First-principles data

crystal; symmetry; system; functional; remark; result
amorphous indium-zinc oxide (1:2 In:Zn); -; O atom (neighbours Zn at 1.90 Å (which has 4 O), Zn at 1.98 Å (4 O), Zn at 2.22 Å (4 O), In at 2.32 Å (6 O)), quenched sample no. 7, free of defects; LAK ΔSCF on r²SCAN geometries; "not checked against measurements; a learned potential made the glass"; O 1s BE shift vs. mean O BE of the defect-free film 0.33 eV
HfO2/SiO2 bilayer on (001)-oriented Si0.75Ge0.25 epitaxially strained to the Si lattice; -; "O atom (bonded to 2 Si at 1.65 to 1.66 Å with an angle of 144°; 3.3 Å from the defect's centre; 2.8 Å into the amorphous SiO2 from the SiO2/HfO2 interface nearest the channel's lower face) at a Si dangling bond (backed by two Ge and one Si) with added S (charge -1; 0.2 Å into the Si0.75Ge0.25 from the Si0.75Ge0.25/SiO2 interface at the channel's lower face) in a stack"; r²SCAN ΔSCF on HSE06 geometries; "atoms' shifts narrowly missed their lab check; one small model of the interface; the alloy is an ordered stand-in"; EB(O 1s) − mean EB(O 1s, interior of defect-free a-SiO2 on the upper channel face) -0.04 eV
monoclinic HfO2(001)/amorphous SiO2 stack; -; "O atom (bonded to 1 Si at 1.57 Å and 1 Hf at 1.96 Å with an angle of 158°; 4.3 Å from the defect's centre; 0.8 Å into the amorphous SiO2 from the interface) at interstitial H (charge -1; 0.5 Å into the amorphous SiO2 from the interface) in a stack"; HSE06 ΔSCF; "atoms' shifts narrowly missed their lab check; one small model of the interface; includes this model's interface dipole"; O 1s core-electron binding energy (CEBE) minus its mean inside the monoclinic HfO2 without the defect -0.38 eV
amorphous HfO2 on an amorphous In3GaZn2O8 substrate; -; "O atom (bonded to 3 Hf at 2.06 to 2.18 Å; 2.5 Å from the defect's centre; 0.8 Å into the amorphous HfO2 from the interface) at N on O's site with added H (charge 0; 0.9 Å into the amorphous In3GaZn2O8 from the interface) in a stack"; HSE06 ΔSCF; "atoms' shifts narrowly missed their lab check; one small model of the interface"; ΔEB(O 1s) relative to the same atom in the defect-free system -0.03 eV
sapphire (Al2O3); -; Re substituting for Al (Re_Al), charge -2, atom: O with 3 Al at 1.77 to 1.90 Å and 1 Re at 2.16 Å, 2.2 Å from the defect; r²SCAN ΔSCF; such values missed their lab check; "O 1s core-level shift relative to the perfect crystal -1.62 eV; initial-state term of ΔEB(O 1s) (defective minus perfect crystal) -1.44 eV; ΔEB(O 1s) due to final-state effects (vs. the pristine host) -0.18 eV"
cubic In2O3; -; Mg–Zr complex (Mg_In–Zr_In), charge 0, on the In site with 6 O at 2.18 Å and the In site with 6 O at 2.13 to 2.23 Å, atom: O with 2 In at 2.13 to 2.20 Å, 1 Zr at 2.14 Å and 1 Mg at 2.20 Å, 2.1 Å from the defect; r²SCAN ΔSCF; such values missed their lab check; "O 1s core-level shift relative to the perfect crystal -0.10 eV; initial-state term of ΔEB(O 1s) (defective minus perfect crystal) -0.29 eV; ΔEB(O 1s) due to final-state effects (vs. the pristine host) 0.19 eV"
amorphous InGaZnO_x (In/Ga/Zn molar ratio 2/3/1); -; "O atom (neighbours Ga at 1.88 Å (which has 4 O), Zn at 2.09 Å (4 O), In at 2.21 Å (5 O), Ga at 2.23 Å (5 O); 2.1 Å from the defect) at an O vacancy (charge +2; the missing O was bonded to 1 In and 2 Ga; nearest metals In at 2.0 Å, Ga at 2.3 Å, Ga at 2.5 Å, Ga at 3.5 Å and Ga at 3.7 Å)"; HSE06 ΔSCF on r²SCAN geometries; "not checked against measurements; a learned potential made the glass; includes a lasting rearrangement of the glass; without the cell's charged background, about 0.2 eV higher per unit of positive charge"; O 1s BE shift vs. mean O BE of the defect-free film 1.26 eV
hydroxylated monoclinic HfO2 (-111) facet with 2.3 terminal OH and 2.3 μ-OH groups per nm²; -; "O atom (bonded to C and Hf, and to Hf of the surface; one of 2 alike) of intact adsorbed Hf(OiPr)4, coverage = 0.57/nm2"; r²SCAN ΔSCF on r²SCAN+rVV10 geometries; not checked against measurements; "core-level O 1s binding-energy shift (relative to O bonded to C and Hf in gaseous Hf(OiPr)4) -0.16 eV; initial-state part of the O 1s shift (relative to O bonded to C and Hf in gaseous Hf(OiPr)4) 0.97 eV; final-state (screening) part of the O 1s shift (relative to O bonded to C and Hf in gaseous Hf(OiPr)4) -1.13 eV"
amorphous Al2O3 on an amorphous InGaZn4O7 substrate; -; "added O atom (bonded to 3 In at 2.06 to 2.17 Å; 2.5 Å into the amorphous InGaZn4O7 from the interface) at interstitial O (charge 0; 2.5 Å into the amorphous InGaZn4O7 from the interface) in a stack"; HSE06 ΔSCF; "atoms' shifts narrowly missed their lab check; one small model of the interface; includes a wider rearrangement of the stack; atoms move off their sites"; core-level shift (CLS) of O 1s from its mean binding energy inside the pristine (defect-free) amorphous InGaZn4O7 -0.58 eV
amorphous ZrO2 on amorphous Al2O3; -; "O atom (bonded to 1 Al at 1.76 Å and 2 Zr at 2.00 to 2.39 Å; 2.1 Å from the defect's centre; 0.4 Å into the amorphous ZrO2 from the interface) at an O vacancy (charge +1; spin moment 1 μB; 0.5 Å into the amorphous Al2O3 from the interface) in a stack"; r²SCAN ΔSCF on HSE06 geometries; "atoms' shifts narrowly missed their lab check; one small model of the interface; the mean of any spin-split line"; core-level shift (CLS) of O 1s from its mean binding energy inside the pristine (defect-free) amorphous ZrO2 0.84 eV
hydroxylated hexagonal La2O3(0001) (10.0 OH/nm²); -; "surface O atom (bonded to 2 La, and to Zr of the adsorbate; 0.2 Å below the adsorbate-free surface's top heavy atom) beside the adsorbed product of the step O-Zr(NMe2)3* + H2O → O-Zr(NMe2)2(OH)* + HNMe2 (earlier: Zr(NMe2)4 binds at O-H and loses NMe2 as HNMe2), coverage = 0.83/nm2"; PBEsol ΔSCF on r²SCAN+rVV10 geometries; "its lab check passed, but had no case like this; one of several forms of this termination; the surface is metastable, as it has a lower form; the substrate's O line converged slowly; the product may have lower forms; a little less sure, as it converged slowly"; O 1s relative binding energy (substrate line set to zero) 0.27 eV
trimethylsilylated α-cristobalite SiO2(101) (2.4 OSiMe3/nm², 2.4 OH/nm²); -; "O atom (in a molecule with no bond to the surface; bonded to S; one of 2 alike) of intact adsorbed MeSO3H, coverage = 0.61/nm2"; r²SCAN ΔSCF on r²SCAN+rVV10 geometries; "not checked against measurements; one of several forms of this termination"; "O 1s binding energy shift relative to O bonded to S in gas-phase methanesulfonic acid -1.20 eV; initial-state part of the O 1s shift (relative to O bonded to S in gaseous MeSO3H) -0.27 eV; final-state (screening) part of the O 1s shift (relative to O bonded to S in gaseous MeSO3H) -0.93 eV"
amorphous InGaZnO_x (In/Ga/Zn molar ratio 10/1/1); -; "O atom (neighbours Ga at 1.85 Å (which has 4 O), Zn at 2.09 Å (5 O), In at 2.10 Å (4 O); 3.0 Å from the defect) at an O vacancy holding one H (charge +1; as H on metal; the missing O was bonded to 3 In and 1 Ga; nearest metals Ga at 1.9 Å, In at 2.3 Å, In at 2.5 Å, In at 2.8 Å and In at 3.5 Å)"; HSE06 ΔSCF on r²SCAN geometries; "not checked against measurements; a learned potential made the glass; without the cell's charged background, about 0.2 eV higher per unit of positive charge"; O 1s BE shift vs. mean O BE of the defect-free film 0.62 eV
amorphous Al2O3 on an amorphous InGaZnO4 substrate; -; "O atom (bonded to 1 Ga at 1.89 Å and 2 In at 2.06 to 2.12 Å; 4.4 Å from the defect's centre; 4.4 Å into the amorphous InGaZnO4 from the interface) at C on O's site with added H (charge +5; 2.7 Å into the amorphous InGaZnO4 from the interface) in a stack"; r²SCAN ΔSCF on HSE06 geometries; "atoms' shifts narrowly missed their lab check; one small model of the interface; includes a wider rearrangement of the stack; atoms move off their sites"; ΔEB(O 1s) relative to the same atom in the defect-free system 0.84 eV
SiO2 on Si(110); -; "O atom (bonded to 2 Si at 1.62 Å with an angle of 132°; 3.3 Å from the defect's centre; 2.5 Å into the amorphous SiO2 from the interface) at a Si dangling bond (backed by three Si, a centre of the Pb family) with added F (charge 0; 0.1 Å into the Si from the interface) in a stack"; r²SCAN ΔSCF on HSE06 geometries; "atoms' shifts narrowly missed their lab check; one small model of the interface"; core-level shift (CLS) of O 1s from its mean binding energy inside the pristine (defect-free) amorphous SiO2 -0.37 eV
nitrided SiO2 on the polar faces of 4H-SiC; -; "O atom (bonded to 1 C at 1.43 Å and 1 Si at 1.62 Å with an angle of 137°; 2.6 Å from the defect's centre; 0.6 Å into the amorphous SiO2 from the interface at the C face (000-1) of 4H-SiC) at interstitial H (charge +1; 0.1 Å into the amorphous SiO2 from the interface at the C face (000-1) of 4H-SiC) in a stack"; PBEsol ΔSCF on HSE06 geometries; "atoms' shifts narrowly missed their lab check; one small model of the interface"; "ΔEB(O 1s) relative to the same atom in the defect-free system 0.54 eV; O 1s binding-energy shift excluding final-state screening, vs. the same atom with no defect 0.62 eV; ΔEB^final(O 1s), screening term only, vs. the same atom without the defect -0.08 eV"
amorphous In-Ga-Zn oxide (In:Ga:Zn = 1:1:4); -; "hydroxyl's O at interstitial H (charge -1; with two electrons trapped on metals)"; HSE06 ΔSCF on r²SCAN geometries; "a learned potential made the glass; without the cell's charged background, about 0.2 eV higher per unit of positive charge; most sites may ionize in a larger cell; some sites aren't minima in HSE06; some sites include a lasting rearrangement of the glass; most sites are probably less stable than at charge +1"; O 1s BE shift vs. the defect-free film's O mean (average of the 7 sites with 3 Zn as bonded neighbors) 1.13 eV
bare Cu(111); -; O atom (bonded to H and Si, and to Cu of the surface) of intact adsorbed SiMe3(OH), coverage 1.14 per nm²; RPBE ΔSCF on r²SCAN+rVV10 geometries; not checked against measurements; core-level O 1s binding-energy shift (relative to O bonded to H and Si in gaseous SiMe3(OH), after adding the adsorbate-free surface's work function) -1.09 eV
HfZrO4; Pc; La–Si complex (La_Zr–Si_Hf), polar orthorhombic phase, Hf and Zr in alternate (001) planes, charge -1, atom: O with 1 Si at 1.65 Å, 1 Zr at 2.19 Å and 1 La at 2.40 Å, 1.7 Å from the defect; HSE06 ΔSCF on r²SCAN geometries; such values missed their lab check; "O 1s core-level shift relative to the same site in the perfect crystal 0.39 eV; O 1s core-level binding energy shift relative to the average over O sites in the perfect crystal 0.15 eV"
amorphous Ga-Zn oxide (Ga:Zn = 1:1); -; "O atom (neighbours Ga at 1.94 Å (which has 4 O), Zn at 2.01 Å (4 O), Zn at 2.04 Å (4 O), Ga at 2.14 Å (4 O); 2.61 Å from the defect) at an O vacancy (charge 0; the missing O was bonded to 3 Ga; nearest metals Ga at 1.6 Å, Ga at 1.7 Å, Ga at 2.4 Å, Zn at 3.0 Å and Zn at 3.4 Å)"; HSE06 ΔSCF on r²SCAN geometries; "not checked against measurements; a learned potential made the glass"; O 1s BE shift vs. mean O BE of the defect-free film 0.45 eV
bare monoclinic-phase ZrO2 (-111) substrate; -; O atom (bonded to O, and to 2 Zr of the surface) of intact adsorbed O3, coverage = 0.75/nm2; r²SCAN ΔSCF on r²SCAN+rVV10 geometries; "not checked against measurements; less sure, as electrons probably drifted into a level that the hole pulls down"; "O 1s core-level shift (CLS) from O bonded to O in the free O3 molecule -4.80 eV; final-state contribution ΔE_final to the O 1s BE shift from O bonded to a neighboring O in gaseous O3 -2.92 eV"
bare Co(0001); -; O atom (bonded to C, and to 2 Co of the surface) of intact adsorbed EtCOOH, coverage 1.19 per nm²; RPBE ΔSCF on r²SCAN+rVV10 geometries; not checked against measurements; core-level O 1s binding-energy shift (relative to O bonded to C in gaseous EtCOOH, after adding the adsorbate-free surface's work function) -0.60 eV
amorphous InGaZnO_x (In/Ga/Zn molar ratio 3/2/1); -; "O atom (neighbours In at 2.02 Å (which has 4 O), In at 2.07 Å (5 O), In at 2.19 Å (5 O); 2.58 Å from the defect) at an O vacancy (charge +2; the missing O was bonded to 4 In; nearest metals In at 2.3 Å, In at 2.5 Å, In at 2.6 Å, In at 2.9 Å and In at 3.2 Å)"; r²SCAN ΔSCF; "not checked against measurements; a learned potential made the glass; without the cell's charged background, about 0.2 eV higher per unit of positive charge"; O 1s BE shift vs. mean O BE of the defect-free film 0.38 eV
orthorhombic Hf0.5Zr0.5O2(100) on amorphous SiO2; -; "O atom (bonded to 2 Si at 1.70 to 1.75 Å, 1 Zr at 2.33 Å and 1 Hf at 2.59 Å; 2.3 Å from the defect's centre; 0.2 Å into the amorphous SiO2 from the interface) at an O vacancy (charge 0; 0.4 Å into the orthorhombic Hf0.5Zr0.5O2 from the interface) in a stack"; r²SCAN ΔSCF on HSE06 geometries; "atoms' shifts narrowly missed their lab check; one small model of the interface; the alloy is an ordered stand-in; includes this model's interface dipole"; O 1s XPS shift relative to the mean line of pristine orthorhombic Hf0.5Zr0.5O2 2.10 eV
amorphous HfO2 on an amorphous In2O3 substrate; -; "O atom (bonded to 1 H at 1.03 Å and 3 In at 2.15 to 2.22 Å; bonded to the added H; 5.0 Å into the amorphous In2O3 from the interface) at N on O's site with added H (charge +6; 4.6 Å into the amorphous In2O3 from the interface) in a stack"; r²SCAN ΔSCF on HSE06 geometries; "atoms' shifts narrowly missed their lab check; one small model of the interface; includes a wider rearrangement of the stack; an unsure alignment; atoms move off their sites"; core-level shift (CLS) of O 1s from its mean binding energy inside the pristine (defect-free) amorphous In2O3 1.14 eV
amorphous In-Ga-Zn oxide (In:Ga:Zn = 1:3:2); -; "O atom (neighbours Ga at 1.81 Å (which has 5 O), Zn at 1.87 Å (5 O), Zn at 2.01 Å (4 O); 3.03 Å from the defect) at an O vacancy holding one H (charge +1; as H on metal; the missing O was bonded to 3 Ga; nearest metals Ga at 1.8 Å, Ga at 1.8 Å, Ga at 3.3 Å, Ga at 3.4 Å and Ga at 3.4 Å)"; LAK ΔSCF on r²SCAN geometries; "not checked against measurements; a learned potential made the glass; without the cell's charged background, about 0.2 eV higher per unit of positive charge"; O 1s BE shift vs. mean O BE of the defect-free film -0.87 eV
monoclinic HfO2(001) between Ti3AlC(001) electrodes; -; "O atom (bonded to 2 Hf at 2.01 to 2.02 Å and 1 Ti at 2.13 Å; 2.9 Å from the defect's centre; 2.1 Å into the monoclinic HfO2(001) from the electrode's outer plane) at interstitial C (0.5 Å outside the electrode's outer plane) in a stack"; LAK ΔSCF on r²SCAN geometries; "atoms' shifts narrowly missed their lab check; one small model of the interface; the stack's own moments are left out"; ΔEB(O 1s) relative to the same atom in the defect-free system -0.15 eV
Al2O3 on (001)-oriented Si; -; "O atom (bonded to 3 Al at 1.85 to 1.96 Å; 2.8 Å from the defect's centre; 6.0 Å into the amorphous Al2O3 from the interface) at an O vacancy (charge 0; 3.8 Å into the amorphous Al2O3 from the interface) in a stack"; HSE06 ΔSCF; "atoms' shifts narrowly missed their lab check; one small model of the interface; includes a wider rearrangement of the stack"; core-level shift (CLS) of O 1s from its mean binding energy inside the pristine (defect-free) amorphous Al2O3 0.81 eV
amorphous InGaZnO_x (In/Ga/Zn molar ratio 4/1/1); -; "O atom (of a hydroxyl; neighbours Ga at 1.91 Å (which has 4 O), In at 2.28 Å (5 O), In at 2.61 Å (6 O); H at 0.970 Å; 0.97 Å from the defect) at interstitial H (charge -1; as a hydroxyl; nearest metals Ga at 2.4 Å, In at 2.7 Å, In at 2.7 Å, In at 2.9 Å and In at 3.1 Å)"; LAK ΔSCF on r²SCAN geometries; "a learned potential made the glass; metals trap two of the electrons, and in HSE06 such forms are almost never as stable as charge +1; includes a lasting rearrangement of the glass; without the cell's charged background, about 0.2 eV higher per unit of positive charge"; O 1s BE shift vs. mean O BE of the defect-free film 2.91 eV
MgO; Fm-3m; Ga–vacancy complex (Ga_Mg–v_O), charge -1, atom: O with 5 Mg at 1.96 to 2.09 Å and 1 Ga at 2.49 Å, 2.5 Å from the defect; PBEsol ΔSCF on r²SCAN geometries; "such values missed their lab check; less sure, as charge may have moved towards the hole"; O 1s core-level shift relative to the perfect crystal -1.35 eV
(010)-oriented β-Ga2O3 with a hydroxylated surface (terminal OH: 5.8 × 10¹⁴ cm⁻², bridging OH: 5.8 × 10¹⁴ cm⁻²); -; "O atom (in HO2; bonded to O, and to Ga of the surface; accepting an H bond from O) of the adsorbed product of the step OH* + H2O2 → OOH* + H2O, coverage = 0.73/nm2"; HSE06 ΔSCF on r²SCAN+rVV10 geometries; "not checked against measurements; the product may have lower forms; less sure, as electrons probably drifted into a level that the hole pulls down"; O 1s XPS chemical shift vs. O bonded to both H and O in the free H2O2 molecule -3.45 eV
amorphous indium-gallium oxide (1:1 In:Ga); -; random atom, no defects; r²SCAN ΔSCF; "not checked against measurements; a learned potential made the glass"; "O 1s BE shift vs. the defect-free film's O mean (average of the 7 sites with 3 In as bonded neighbors) -0.56 eV; site-averaged oxygen 1s core-electron binding energy shift (ΔCEBE) for the 6 sites bonded to 3 indium and 1 gallium atoms, relative to the oxygen mean in the defect-free film 0.14 eV; O 1s BE shift vs. the defect-free film's O mean (average of the 3 sites with 4 In as bonded neighbors) -0.03 eV; site-averaged oxygen 1s core-electron binding energy shift (ΔCEBE) for the 17 sites bonded to 1 indium and 2 gallium atoms, relative to the oxygen mean in the defect-free film 0.15 eV"